First-principles data

We ran OFR2 on a neutral interstitial H atom in ZnNi2Y3 (#123) (24-atom cell, from the pure elements) (remark: doubtful: it includes the strain energy of another functional's geometry) and found that its formation energy is -0.55 eV.
When In2Au5Sb2 (#164) is calculated with BEEF-vdW, the average DOS within approximately ±0.2 eV of the Fermi level is 0.424 states/eV per atom.
We ran DFT-HSE06 on Cl substituting for F (site 1 of 3) in CaTiF5 (C2/c) (1 in 20) (remark: doubtful) and found that its computed largest spacing between adjacent energy levels near the Fermi level is 3.217 eV.
When Sc-site Y (next to 12 Ga) in Ga9Cu2Sc3 (#71) (11.1% Y) is calculated with optB88-vdW, the average DOS within approximately ±0.4 eV of the Fermi level is 0.354 states/eV per atom.
When a (110) slab of AlNiS2 (#122) (5.5 Å film) is calculated with DFT-r2SCAN (remark: doubtful: it includes the strain energy of another functional's geometry), the surface energy σ is 0.47 J/m2.
We ran DFT-r2SCAN on Sc-site Cr in 2H-CuScO2 (#194) (25% Cr) and found that its computed largest spacing between adjacent energy levels near the Fermi level is 1.827 eV and its computed occupied-unoccupied gap is 1.827 eV. As measured, undoped CuScO2 (phase not stated) has a band gap of 3.5 eV.
We ran DFT-r2SCAN on a (010) slab of Ru5V7 (#65) (18.9 Å film) and found that its computed bandgap energy is 0.00 eV.
When CdKFCl2 (#11) is calculated with DFT-HSE06, the Cl–neighbour distance averaged over the 2 closest atoms is 2.671 Å.
When Be8Hf3Zr (Fmmm) is calculated with DFT-HSE06, the V/N is 13.2 Å³ per atom.
We ran HISS on SrHOI (Pnma) and found that its computed Eg^dir is 5.252 eV.
When a (10-11) slab of In4Ni2Mg (#166) (7.4 Å film) is calculated with DFT-HSE06 (remark: doubtful), the average DOS within approximately ±0.2 eV of the Fermi level is 0.418 states/eV per atom.
When Rh-site Cu (site 1 of 2) in NiRh4Ca2B4 (#69) (1 in 12) is calculated with DFT-r2SCAN, the substitution energy is 1.68 eV.
We ran DFT (LDA) on Sb-site Sn in Bi2Sb2S3 (#166) (1 in 8) and found that its substitution energy is 0.46 eV.
We ran DFT-PBEsol on a neutral Si monovacancy (site 3 of 9) in SnGe4Si9 (#160) (42-atom cell, from the pure elements) and found that its formation energy is 3.14 eV.
When WCr2PtN (P4/mmm) is calculated with PBEsol+DMFT, the maximum dynamically screened moment of a d shell in the paramagnetic state is 1.405 μ_B and the largest equal-time local magnetic moment of any d shell is 2.453 μ_B.
We ran DFT-PBEsol on SnPb3SSe3 (#8) (remark: doubtful: it relaxed to a cell whose proportions differ from the given one's by over 8%; without LO-TO splitting) and found that its maximum zone-center phonon frequency (no LO-TO splitting) is 184 cm⁻¹.
When Ta-site Y in β-TaNO (#14) (1 in 8) is calculated with MS1, the computed largest spacing between adjacent energy levels near the Fermi level is 1.820 eV and the computed occupied-unoccupied gap is 1.820 eV. In experiments on undoped TaNO (P21/c), the band gap is 2.5 eV.
When Au-site Be in L12 Cu3Au (#221) (1 in 8) is calculated with DFT-r2SCAN, the substitution energy is 0.56 eV.
We ran DFT-PBEsol on Ge-site Al in GaZn2Ru4Ge (#123) (1 in 4) and found that its substitution energy is -0.34 eV.
When Fe-site Pt in Co4IrFe (#47) (1 in 6) is calculated with DFT-PBEsol (remark: not the ground state), the unit cell dimension a is 2.557 Å, the b-axis lattice constant is 3.498 Å, the c is 7.573 Å, the average distance from the dopant site to its 12 nearest neighbors is 2.537 Å and the lattice volume change on a per-atom basis is 1.121 %.
When a neutral Li monovacancy in HgLi2SiSe4 (#121) (32-atom cell, from the pure elements) is calculated with SevenNet-l3i5 (machine-learned potential), the formation energy is 2.28 eV.
When NbHfPbBaO6 (#216) is calculated with DFT-r2SCAN, the V/N is 13.9 Å³ per atom.
We ran PET-OMat-S (machine-learned potential) on TaNb2Al9 (C2/m) and found that its lowest Γ-point phonon frequency excluding acoustic modes (imaginary reported as negative) is 106.2 cm⁻¹.
When a (101) slab of americium(III) oxychloride (#129) (13.6 Å film) is calculated with DFT-HSE06 (remark: doubtful: it includes the strain energy of another functional's geometry), the surface energy σ is 0.74 J/m2.